Calculated properties

With r²SCAN+rVV10, we obtain for Co₂FeSi(110) on top of InGaP₂(100) [zincblende (110)] a shortest distance across of 2.24 Å and an interface dipole of 0.61 eV.
With r²SCAN+rVV10, we obtain for rhodium(111) on top of aluminum arsenide (111)A (remark: this method failed a lab check: work of separation) a work of separation of 2.87 J/m².
Calculations on thorium diselenide (100) with a TaRu(101) overlayer with r²SCAN+rVV10 with HSE06 band edges (remark: this method failed a lab check: a barrier's change between two metals on one substrate) yield an electron barrier of -0.14 eV and a hole barrier of 1.19 eV.
With r²SCAN+rVV10 with HSE06 band edges, we obtain for zinc metastannate (112̄0) with a ruthenium aluminide (100) overlayer (remark: this method failed a lab check: a barrier's change between two metals on one substrate) an electron barrier of 0.22 eV and a hole barrier of 2.93 eV.
With r²SCAN+rVV10, we obtain for Fm-3m GeTe(111) on P-6m2 InSe(0001) a work of separation of 0.34 J/m², a shortest distance across of 3.32 Å and an interface dipole of -0.07 eV.
Calculations on RhPb₂/cadmium selenide (101̄0) with r²SCAN with HSE06 band edges (remark: this method failed its lab check) yield an electron barrier of 0.04 eV and a hole barrier of 1.38 eV.
With r2SCAN, we obtain for AuSb2 on 3C-SiC(001) an interface energy of 1.34 J/m².
Calculations on substitutional B on the Ge site at the TiGe₂(010)/Ge(001) interface (2D concentration of 1.24×10¹⁴ atoms per cm²) with r2SCAN (remark: another sort of site lies lower; the contact is strongly strained; an idealized interface; this method failed its lab check) yield a segregation energy (from the interior of Ge) of -0.65 eV, a segregation energy (from the interior of TiGe2) of -1.62 eV and a partition energy (inside TiGe2 less inside Ge) of 0.97 eV.
With r2SCAN, we obtain for Pt₇Cu/silicon(111) an interface energy of -3.80 J/m².
Calculations on Pb₀.₅Sr₀.₅SnO₃/Y₀.₅La₀.₅ScO₃, strained to KTaO₃ (001) with a dielectric-dependent hybrid + SOC (remark: this method failed a lab check: barrier for electrons) yield an electron barrier from the first layer into the second of 2.424 eV.
With r²SCAN+rVV10 with HSE06 band edges, we obtain for the 2D heterostructure germanium selenide/tungsten diselenide an electron barrier from the lower sheet into the upper of 0.380 eV.
With r²SCAN+rVV10 with HSE06 band edges, we obtain for Pnma IrGe(001) on F-43m BN(100) (remark: this method failed a lab check: a barrier's change between two metals on one substrate) an electron barrier of 3.90 eV and a hole barrier of 1.90 eV.